| Compound | Symmetry | Theory | Remark | Maximum zone-center phonon frequency (no LO-TO splitting) [cm^-1] |
|---|---|---|---|---|
| wurtz-stannite Ag2HgGeS4 | Pmn21 | MACE-MPA-0 (machine-learned potential) | without LO-TO splitting | 338 |